Calculated properties

When an In atom (bonded to 5 O at 2.04 to 2.31 Å) in InGaZnO4 quenched into the amorphous state at 3 K ps⁻¹ (defect-free quenched configuration #7) is calculated with HSE06 on r2SCAN geometries (remark: such values missed their lab check, which had only other elements; a learned potential made the glass), the quadrupole coupling C_Q of ¹¹⁵In is 308 MHz.